formula & symmetry & system & theory & remark & result & measured \\
\hline
InGa5As5Sb & Pm & - & r2SCAN & - & lattice constant a 7.133 Å; lattice constant b 4.119 Å; lattice constant c 10.08 Å & - \\
pyrite-type RuO$_2$ & - & As substitutional on O (AsO), 1 of 16 replaced & r2SCAN & - & lattice constant a 4.938 Å; mean distance from the doped site to its 3 nearest neighbours 2.131 Å; change in volume per atom 6.122 % & - \\
monoclinic Cr$_2$MnZnF$_8$ & C2/m & - & r2SCAN & not the ground state & lattice constant a 6.841 Å; lattice constant b 6.601 Å; lattice constant c 6.716 Å; density 4.136 g/cm³; mean distance to the nearest neighbour 1.986 Å; β of the conventional cell 94.92 ° & - \\
Ag₂CeIn Heusler compound & - & - & PBEsol & - & lattice constant a 6.994 Å; density 9.138 g/cm³; mean distance to the nearest neighbour 3.028 Å; mean distance from Ce to its 8 nearest neighbours 3.028 Å & a = 7.108 Å (L21 type (Heusler)) \\
rhombohedral Hf$_5$N$_4$ & R$\bar{3}$m & Ta substitutional on Hf (TaHf) (site 1 of 3), 1 of 20 replaced & r2SCAN & - & lattice constant a 3.182 Å; lattice constant c 39.39 Å; mean distance from the doped site to its 6 nearest neighbours 2.274 Å; change in volume per atom -0.507 % & - \\
tetragonal LaCoSnN & P4/nmm & - & PBEsol & - & lattice constant a 3.856 Å; lattice constant c 9.485 Å; density 7.782 g/cm³; mean distance to the nearest neighbour 2.284 Å; mean distance from Co to its 8 nearest neighbours 2.589 Å & - \\
monoclinic TbInS$_2$ & C2/m & - & PBEsol & - & lattice constant a 6.796 Å; lattice constant b 3.925 Å; lattice constant c 7.688 Å; density 5.726 g/cm³; mean distance to the nearest neighbour 2.826 Å; mean distance from Tb to its 6 nearest neighbours 2.725 Å & - \\
rhombohedral In$_6$GaN$_7$ & R$\bar{3}$ & - & r2SCAN & - & lattice constant a 8.604 Å; lattice constant c 7.974 Å & - \\